DFT results

r²SCAN gives PtNiSr₂N (P4/mmm) an unscreened Drude plasma energy of 3.31 eV, a minimum unscreened ħω_p over polarizations of 1.45 eV, a lowest plasmon excitation energy of 4.43 eV, a width of the transparency window above the plasmon of 0.00 eV, a solar absorptance at zero transmittance of 52 % and a daylight transmittance of a 10 nm film of 33 %. r²SCAN gives Au₂MgSr₂ (P4/mbm) an unscreened Drude plasma energy of 4.22 eV, a minimum unscreened ħω_p over polarizations of 3.64 eV, a lowest plasmon excitation energy of 7.66 eV, a localised surface plasmon Q factor (−ε_1/ε_2) for 633 nm light of 0.87, a solar absorptance at zero transmittance of 33 % and a daylight transmittance of a 10 nm film of 39 %. r²SCAN gives AuPd₂O₄ (I4₁/a) an unscreened Drude plasma energy of 2.91 eV, a minimum unscreened ħω_p over polarizations of 0.44 eV, a solar absorptance at zero transmittance of 61 %, a daylight transmittance of a 10 nm film of 39 %, a hyperbolic bandwidth of 0.39 eV and an average interband dielectric loss factor ε″ over the 800–2500 nm band of 8.2. r²SCAN gives Zr2Pt9Ag (P4/mmm) an unscreened Drude plasma energy of 4.35 eV, a minimum unscreened ħω_p over polarizations of 3.77 eV, a solar absorptance at zero transmittance of 40 %, a daylight transmittance of a 10 nm film of 10 %, a hyperbolic bandwidth of 0.00 eV and an average interband dielectric loss factor ε″ over the 800–2500 nm band of 29. r²SCAN gives AlCd₃Pt₄ (P4/mmm) an unscreened Drude plasma energy of 6.30 eV, a minimum unscreened ħω_p over polarizations of 6.13 eV, a localised surface plasmon Q factor (−ε_1/ε_2) for 633 nm light of 0.46, a solar absorptance at zero transmittance of 34 %, a daylight transmittance of a 10 nm film of 34 % and a hyperbolic bandwidth of 0.00 eV. r²SCAN predicts that AgIrSc₂C (P4/mmm) has an unscreened Drude plasma energy of 3.38 eV, a minimum unscreened ħω_p over polarizations of 3.29 eV, a lowest plasmon excitation energy of 13.50 eV, a solar absorptance at zero transmittance of 49 %, a daylight transmittance of a 10 nm film of 31 % and a hyperbolic bandwidth of 0.00 eV. r²SCAN predicts that AlTa₄B₁₀ (P6/mmm) has an unscreened Drude plasma energy of 6.00 eV, a minimum unscreened ħω_p over polarizations of 4.89 eV, a localised surface plasmon Q factor (−ε_1/ε_2) for 633 nm light of 0.50, a solar absorptance at zero transmittance of 32 %, a daylight transmittance of a 10 nm film of 23 % and a hyperbolic bandwidth of 0.00 eV. r²SCAN gives Sn₂AlAu₅ (C2/m) an unscreened Drude plasma energy of 6.43 eV, a minimum unscreened ħω_p over polarizations of 5.82 eV, a lowest plasmon excitation energy of 10.71 eV, a localised surface plasmon Q factor (−ε_1/ε_2) for 633 nm light of 1.2, a solar absorptance at zero transmittance of 22 % and a daylight transmittance of a 10 nm film of 21 %. r²SCAN gives Pd9AgBi2 (P4/mmm) an unscreened Drude plasma energy of 2.78 eV, a minimum unscreened ħω_p over polarizations of 2.70 eV, a localised surface plasmon Q factor (−ε_1/ε_2) for 633 nm light of 0.28, a solar absorptance at zero transmittance of 34 %, a daylight transmittance of a 10 nm film of 16 % and a hyperbolic bandwidth of 0.00 eV. r²SCAN predicts that MoNi2Pt (Pnma) has an unscreened Drude plasma energy of 3.52 eV, a minimum unscreened ħω_p over polarizations of 2.15 eV, a solar absorptance at zero transmittance of 35 %, a daylight transmittance of a 10 nm film of 8 %, a hyperbolic bandwidth of 0.00 eV and an average interband dielectric loss factor ε″ over the 800–2500 nm band of 48. r²SCAN predicts that MoMnFe4 (F-43m) has an unscreened Drude plasma energy of 3.56 eV, a lowest plasmon excitation energy of 9.73 eV, a solar absorptance at zero transmittance of 39 %, a daylight transmittance of a 10 nm film of 14 % and an average interband dielectric loss factor ε″ over the 800–2500 nm band of 41. r²SCAN gives Rh₇Tm₄Ge₆ (Im-3m) an unscreened Drude plasma energy of 2.87 eV, a lowest plasmon excitation energy of 17.14 eV, a solar absorptance at zero transmittance of 48 %, a daylight transmittance of a 10 nm film of 18 % and an average interband dielectric loss factor ε″ over the 800–2500 nm band of 23.